Calculated properties

formula  symmetry  system  theory  result
C6H8N2O2  P21/c  -2% biaxial strain in the (010) plane  HSE06+D3  calculated minimum direct band gap 3.290 eV; elastic strain energy 1.147 meV/atom; avg. in-plane stress (+ = tension) -0.703 GPa
CuPbO<sub>2</sub>  No. 65  -  LDA+U  calculated E<sub>gap</sub> 0.00 eV
Au<sub>2</sub>Pd<sub>9</sub>Cr  No. 139  -  r2SCAN  volume 15.3 A^3/atom
Sc4SbTe3  Pmmm  -  r2SCAN  mean density of states in a window of roughly ±0.4 eV centred on E<sub>F</sub> 0.640 states/eV per atom